First-principles data

formula; symmetry; system; theory; remark; result
Bi3Se3O; P63/m; Cl substituting for O, 1 in 4; HISS; doubtful; mean density of states in a window of roughly ±0.4 eV centred on EF 0.246 states/eV per atom
LaNiBi; P63/mmc; Pb substituting for Bi, 1 in 12; mBEEF; doubtful: the average over energy may be far from the value at the Fermi level itself, and can even change the other way; mean density of states in a window of roughly ±0.4 eV centred on EF 0.515 states/eV per atom
AlY₃Mg₂; #164; -; r2SCAN+D3(BJ)-ATM; -; mean density of states in a window of roughly ±0.4 eV centred on EF 0.792 states/eV per atom
cadmium(II) selenide; #225; Hg-on-Cd substitution, sublattice concentration 1/16; DFT-r2SCAN; doubtful; mean density of states in a window of roughly ±0.4 eV centred on EF 0.173 states/eV per atom
ScHf3Te8; C2/m; -; rVV10; -; mean density of states in a window of roughly ±0.4 eV centred on EF 0.287 states/eV per atom
Pt₂Si₃; #194; Rh-on-Si substitution (6-fold site), 16.7% Rh-doped; DFT-PBEsol; -; mean density of states in a window of roughly ±0.4 eV centred on EF 0.409 states/eV per atom
trirutile V₂WO₆; -; Pd-on-vanadium substitution, sublattice concentration 1/8; vdW-DF-cx; -; "mean density of states in a window of roughly ±0.4 eV centred on EF 0.483 states/eV per atom; spin polarisation of the electronic states near the Fermi level 73.54 %; M_tot per cell 11.42 μ_B; maximum spin magnetic moment on a single atom 1.635 μ_B"
Si4C; Imm2; neutral Si vacancy (site 3 of 5), 30-atom cell; OFR2; -; mean density of states in a window of roughly ±0.4 eV centred on EF 0.079 states/eV per atom
ScRh2CoB; P4/mmm; Mn substituting for Rh, 1 in 12; BEEF-vdW; -; "mean density of states in a window of roughly ±0.4 eV centred on EF 0.486 states/eV per atom; spin polarisation of the electronic states near the Fermi level -52.39 %; M_tot per cell 7.762 μ_B; maximum spin magnetic moment on a single atom 2.487 μ_B"
L21 SnCo₂Mn; -; Sb-on-Mn substitution, sublattice concentration 1/8; DFT (LDA); -; "mean density of states in a window of roughly ±0.4 eV centred on EF 0.461 states/eV per atom; spin polarisation of the electronic states near the Fermi level 27.39 %; M_tot per cell 38.26 μ_B; maximum spin magnetic moment on a single atom 3.504 μ_B"
Zr2TaVGe2; Immm; -; DFT-r2SCAN; -; mean density of states in a window of roughly ±0.4 eV centred on EF 0.511 states/eV per atom
Sr2Rh4Sn3Sb; C222; Al substituting for Sn (5-fold site), 1 in 9; DFT-r2SCAN; -; mean density of states in a window of roughly ±0.4 eV centred on EF 0.506 states/eV per atom
Mo₆VTa₉; #8; two solute atoms far from each other; DFT (LDA); -; mean density of states in a window of roughly ±0.4 eV centred on EF 0.921 states/eV per atom
tantalum diboride; #164; -; optB88-vdW; -; mean density of states in a window of roughly ±0.4 eV centred on EF 0.341 states/eV per atom
Pd8Ge; I4/mmm; -; HSE12s; -; mean density of states in a window of roughly ±0.4 eV centred on EF 0.779 states/eV per atom
ordered Ta₀.₂Nb₀.₈Mo; #123; neutral Ta-on-Mo antisite defect (site 3 of 3), supercell size: 40 atoms; BEEF-vdW; -; mean density of states in a window of roughly ±0.4 eV centred on EF 0.775 states/eV per atom
PdPtSc₂; #123; -; MS0; -; mean density of states in a window of roughly ±0.4 eV centred on EF 0.560 states/eV per atom
ordered ZrCuAl₀.₂₅Ga₀.₇₅; #215; -; DFT-PBEsol; -; "mean density of states in a window of roughly ±0.4 eV centred on EF 0.203 states/eV per atom; VRH shear modulus G 64.02 GPa; E_VRH 163.7 GPa; second-order elastic constant C11 213.2 GPa; second-order elastic constant C12 77.94 GPa; second-order elastic constant C44 61.71 GPa"
Ag₆TeO₈; #148; neutral native Ag interstitial, supercell size: 30 atoms; DFT-HSE06; -; mean density of states in a window of roughly ±0.4 eV centred on EF 0.195 states/eV per atom
GaFe₃; #223; neutral Ga-site vacancy, supercell size: 32 atoms; DFT-PBEsol; -; "mean density of states in a window of roughly ±0.4 eV centred on EF 0.884 states/eV per atom; spin polarisation of the electronic states near the Fermi level -4.12 %; M_tot per cell 51.33 μ_B; maximum spin magnetic moment on a single atom 2.228 μ_B"
AuCu3-type Al₃Pu; -; -; DFT-r2SCAN; -; "mean density of states in a window of roughly ±0.4 eV centred on EF 0.901 states/eV per atom; maximum spin magnetic moment on a single atom 5.196 μ_B"
Rh₅Ti₄Sc; #123; neutral Ti-on-Rh antisite defect (site 2 of 3), supercell size: 40 atoms; optB88-vdW; -; mean density of states in a window of roughly ±0.4 eV centred on EF 1.014 states/eV per atom
Hg₂Ca; #191; neutral Hg-on-Ca antisite defect, supercell size: 36 atoms; HSE03; -; mean density of states in a window of roughly ±0.4 eV centred on EF 0.421 states/eV per atom
Hf₂Ge; #189; -; DFT-r2SCAN; -; mean density of states in a window of roughly ±0.4 eV centred on EF 0.454 states/eV per atom
La5Ga4Al; P4/mmm; -; DFT-PBEsol; -; mean density of states in a window of roughly ±0.4 eV centred on EF 0.667 states/eV per atom
Al₂Pd₂La; #129; -; HSEsol; -; mean density of states in a window of roughly ±0.4 eV centred on EF 0.578 states/eV per atom
Ni₅CoS₈; #119; neutral S-site vacancy (next to 4 Ni), supercell size: 28 atoms; HSEsol; -; mean density of states in a window of roughly ±0.4 eV centred on EF 0.298 states/eV per atom
Ni₂Pt₃CoFe₂; #47; Ru-on-Fe substitution, sublattice concentration 1/8; DFT-r2SCAN; -; "mean density of states in a window of roughly ±0.4 eV centred on EF 0.497 states/eV per atom; spin polarisation of the electronic states near the Fermi level -39.78 %; M_tot per cell 43.76 μ_B; maximum spin magnetic moment on a single atom 3.392 μ_B"
ordered Ta₀.₂Nb₀.₈C; #166; neutral Nb-site vacancy (site 2 of 2), supercell size: 40 atoms; MVS; -; mean density of states in a window of roughly ±0.4 eV centred on EF 0.304 states/eV per atom
C15 TiCo2; Fd-3m; Na substituting for Ti, 1 in 8; DFT-r2SCAN; -; mean density of states in a window of roughly ±0.4 eV centred on EF 1.287 states/eV per atom
PtRh₂ScB; #10; Zn-on-Pt substitution, sublattice concentration 1/6; DFT (LDA); -; mean density of states in a window of roughly ±0.4 eV centred on EF 0.255 states/eV per atom
PtTaSe₅; #63; -; rev-vdW-DF2; -; mean density of states in a window of roughly ±0.4 eV centred on EF 0.298 states/eV per atom